First-principles data

crystal & space group & system & functional & remark & result \\
\hline
PdSO4 & C2/c & C on O's site, site 8f at 0.17 0.06 0.79, in the growth that favours it most & r²SCAN with HSE06 band edges & further charges may be stable & defect formation energy at mid-gap 4.11 eV \\
21R-SiC & R3m & Si vacancy, site 3a at 0 0 0.62 & r²SCAN with HSE06 band edges & - & photoluminescence linewidth at 300 K for recombination of a valence-band hole with the defect in charge state +1 0.38 eV \\